crystal  space group  case  method  remark  ΔE_sub [eV]
CaTlBr3  -  In substituting for Ca in a sheet, 1 in 6  HSE06 hybrid DFT  -  4.63
SbAuF6  P-1, triclinic  Cl at the F position (Cl_{F}) (site 2 of 3), substituted fraction x = 1/24  DFT (PBEsol)  -  1.09
LaTiGe3  P63/mmc  Y substituting for La, 1 in 6  DFT (PBEsol)  -  0.61
cubic SrTiO3  Pm-3m  Ir substituting for Sr, 1 in 8  r2SCAN meta-GGA  doubtful: the cell's symmetry or starting geometry may have kept it from a lower structure  11.33
In7P6Sb  Cm  Cd substituting for In (site 5 of 7), 1 in 21  r2SCAN meta-GGA  -  0.31
Co2AuSi4  R-3m  As substituting for Si (10-fold site), 1 in 16  AM05  doubtful: it includes the strain energy of another functional's geometry  0.92
Pt3Sr  C2/m, monoclinic  Au at the Pt position (Au_{Pt}) (site 2 of 3), substituted fraction x = 1/27  SevenNet-0 (machine-learned potential)  -  0.07
AlY2MgN  P4/mmm, tetragonal  O at the N position (O_{N}), substituted fraction x = 1/8  DFT (PBEsol)  -  -2.51